First-principles data

Compound & Space group & Case & experiment & Method & Remark & Result \\
\hline
BaZn2O3 & Immm & - & - & r2SCAN & - & depth of the hole polaron level 1.03 eV; hole self-trapping energy 0.10 eV \\
Hg(SCN)2 & C2/m & - & - & r2SCAN, averaged at 300 K, over all directions & - & mean hole effective mass mh* 1.44 m_e \\
HgCo15(CO3)16 & R-3 & - & - & r2SCAN+U & - & bulk modulus K 130 GPa \\
Nb3Sb5O15 & Pnc2 & - & - & r2SCAN+rVV10 & - & ΔEf -2.10 eV/atom \\
Ca2GeO4 & Pnma & interstitial cadmium atom (Cd_i) & - & the study of a defect (r2SCAN, against HSE06's band edges) & - & defect formation energy (DFE) with EF at the center of the band gap, under defect-favoring growth conditions 1.94 eV; interstitial E_f at EF = Eg/2 (elemental chemical potential) 1.94 eV \\
CsNiAsO4 & R-3 & - & - & HSE06 & - & highest magnetic moment on any atom 1.73 Bohr magnetons; volume magnetization μ0M 0.00 T; lowest energy among non-FM spin configurations, referenced to FM -4 meV per magnetic atom \\
Tm3N2 & R-3m & - & - & r2SCAN+D4 & 4f moments left out; the magnetic order is undecided & total magnetic moment per atom 0.03 μB per atom \\
AgMg2GaS4 & Pmn21 & - & - & HSE06 & - & calculated minimum direct band gap 3.42 eV; mass density 3.30 g/cm³ \\
rock-salt LaN & Fm-3m & - & - & HSE06 & - & calculated minimum direct band gap 0.79 eV \\
Sr2PbO4 & Pbam & neutral O vacancy, O-rich & - & r2SCAN & - & defect formation energy 2.89 eV \\
HfTiAl & P-3m1 & (10-12) surface plane & - & r2SCAN & perhaps lowered by a distortion & surface formation energy 1.93 J m⁻² \\
ZnAl2S4 & Fd-3m & (310) surface plane & - & r2SCAN & - & surface formation energy 0.70 J m⁻² \\
tetragonal BaTiO3 & P4mm & - & band gap 3.3 eV (n-type) & HSE06 & - & calculated E_gap 3.37 eV \\
WN2 & P6422 & - & - & G0W0 with spin-orbit coupling & - & calculated E_gap 1.60 eV \\
CaNiGe3 & I4mm & - & - & r2SCAN & - & ΔEf -0.44 eV/atom \\
TiSb2 & I4/mcm & - & - & r2SCAN & - & mass density 7.44 g/cm³; energy relative to competing phases -39 meV atom⁻¹; cohesive energy of the solid 3.68 eV/atom; density of states at the Fermi level 0.18 per eV per atom \\